A surface O atom (bonded to 3 Al; 2.4 Å below the adsorbate-free surface's top heavy atom) beside reacted HNMe2 (turned into C2H8N (with H from the slab, with no bond to the surface)) on Al₂O₃(0001) (α phase, hydroxylated, terminal OH: 5.1 nm⁻², bridging OH: 5.1 nm⁻²) (coverage = 0.73/nm2) was studied in r²SCAN+rVV10 (remark: other products may be lower), where its smallest bonded O–Al distance equals 1.74 Å and its d_max(O–Al) equals 1.87 Å.